## Y3Co7Pd2 [R-3m, #166]
HSE06 hybrid DFT results
density of states within about 0.4 eV of the Fermi energy: 0.371 states/eV per atom
spin polarisation in the vicinity of the Fermi level: -2.12 %
highest spin moment of any atom: 2.124 μB

## MgAgCl3 [P-31m]
r2SCAN+D4 results
remark: doubtful: it includes the strain energy of another functional's geometry
E − E(R-3): 17.87 meV atom⁻¹